First-principles data

Task: estimate the DFT-HSE06 result for B4P3As (I-42m) (-2% uniaxial strain along [001]).
Answer: computed smallest direct gap 1.733 eV

Q: What does DFT-r2SCAN give for trigonal Au₂In₂Bi intermetallic (P3m1)?
A: The electronic DOS in a window of about ±0.2 eV centered on the Fermi energy is 0.407 states/eV per atom.

Task: estimate the PET-OMat-S (machine-learned potential) result for monoclinic IrPtCo₆Si₄ (iridium platinum cobalt silicide) (Pm) (+1% (001) biaxial strain).
Answer: cell volume per atom 11.9 Å³ per atom

Q: What does rVV10 give for C26H10N4Te4 (P-1)?
A: The cell volume per atom is 13.6 Å³ per atom.

Q: What does r2SCAN+rVV10 give for orthorhombic PbSnS₂ (lead tin sulfide) (Amm2) (ε_biax = +1% in the (001) plane, all other strains zero)?
A: The electron effective mass is 0.22 m₀.

Q: What does MS2 give for hexagonal CrCo intermetallic (P6̄m2) (remark: doubtful: it includes the strain energy of another functional's geometry)?
A: The energy relative to the P4/mmm phase is 142.3 meV atom⁻¹.

Q: What does DFT-PBEsol give for tetragonal Zr₂TaMn₃ intermetallic (P4/mmm) (uniaxially strained by +1.6% along [001]) (remark: doubtful)?
A: The magnetic moment per atom is 0.16 Bohr magnetons per atom.

Q: What does DFT-r2SCAN give for orthorhombic Zn₂HgSeTe₂ (C222)?
A: The enthalpy of formation is -0.35 eV atom⁻¹.

Q: What does r2SCAN+D4 give for orthorhombic C₂H₄S₂ (Pna2₁) (under 3 GPa)?
A: The cell volume per atom is 11.3 Å³ per atom.

Q: What does PET-OMat-S (machine-learned potential) give for tetragonal FeCo₂Ni intermetallic (I4/mmm) (remark: without LO-TO splitting)?
A: The highest phonon wavenumber at q = 0 (without LO–TO splitting) is 263 cm-1.

Q: What does r2SCAN+SOC give for tetragonal magnesium hexafluorozirconate (P4/mmm) (+0.8% (001) biaxial strain)?
A: The cell volume per atom is 16.9 Å³ per atom.

Q: What does DFT-PBEsol give for monoclinic RuBi₂O₆ (ruthenium bismuth oxide) (C2/m)?
A: The cell volume per atom is 13.1 Å³ per atom.

Task: estimate the DFT-PBEsol result for Ba3Zn2Sn4 (C2/m).
Answer: enthalpy of formation -0.59 eV atom⁻¹

Task: estimate the DFT-PBEsol result for hexagonal Zr₂FeN (zirconium iron nitride) (P6₃/mmc).
Answer: lowest zone-centre optic mode frequency (negative when imaginary) 53.75 cm-1

Task: estimate the DFT-PBEsol result for tetragonal SrBaHf₂O₆ (strontium barium hafnium oxide) (P4/mmm).
Answer: cell volume per atom 14.0 Å³ per atom

Task: estimate the DFT (LDA) result for Al3PAs2 (I-4m2).
Answer: lowest zone-centre optic mode frequency (negative when imaginary) 92.37 cm-1